Calculated properties

rock salt KCl, -3.6% biaxial strain in the (001) plane / PBE+D3(BJ) / computed smallest valence-to-conduction band gap at the same k-point 5.537 eV; vs expt.: unstrained KCl (NaCl structure, Fm-3m): band gap = 8.5 eV (approximate value)
LuScInN3 [Imm2] / PBE / computed smallest valence-to-conduction band gap at the same k-point 1.534 eV
Mg4GeSiO8 [C2/m], on the lattice of Mg4SnSiO8 / HSE06@PBE / computed smallest valence-to-conduction band gap at the same k-point 4.571 eV
hexagonal Na3Sb [P63/mmc], at 2 GPa / GLLB-SC / computed smallest valence-to-conduction band gap at the same k-point 2.182 eV; vs expt.: Na3Sb (hexagonal, P63/mmc): band gap = 1.1 eV (n-type photocathode)